Computed values

Bi diffusion along the Σ11 (113)[1-10] symmetric tilt grain boundary in fcc Ir; PBEsol (remark: the same calculation in r2SCAN missed its lab check); solute segregation energy from the preferred site in bulk iridium (negative for binding): -0.87 eV